{"compound": "GaAs(100)-(2×2), ending in As dimers with one H each", "system": "N atom (in C5H16NSi, which has no bond to the surface; bonded to H, 2 C and Si) of reacted SiMe3(NMe2) (turned into C5H16NSi (with H from the slab, with no bond to the surface)), surface coverage 0.78 nm⁻²", "method": "HSE06 ΔSCF on r²SCAN+rVV10 geometries", "remark": "its lab check passed, but had no case like this; other products may be lower", "N 1s core ionization energy (relative to the vacuum level of the surface with no adsorbate, calibrated using one experimental peak) [eV]": 406.19}